First-principles data

Compound & Space group & Case & Functional & Remark & Result \\
\hline
InZn₄Ba₂Ge₃ & P4̄m2 & neutral N interstitial defect (Nᵢ), 30-atom supercell & r²SCAN & - & maximum atomic displacement in the host lattice 0.499 Å \\
Hg₇Cd₅S₁₀Se₂ & Pm & - & GGA-PBEsol & - & alloy formation enthalpy from the R3m parent compounds Cd₆S₅Se and Hg₆S₅Se 2.923 meV per atom \\
BiNa₂Fr (100) & Pmmn & t_film = 8.2 Å & r²SCAN & - & valence band maximum below the vacuum level 3.1 eV \\
In₂V₃TiC₂ & P3m1 & neutral antisite In on the Ti sublattice (In_Ti), 32-atom supercell, referenced to the pure elements & BEEF-vdW & doubtful: it includes the strain energy of another functional's geometry & energy of formation 4.0 eV \\